{"compound": "Sr3Mg2In9", "space_group": "C2/m, monoclinic", "method": "DFT-PBEsol", "electronic DOS in a window of about ±0.4 eV centered on the Fermi energy [states/eV per atom]": 0.395}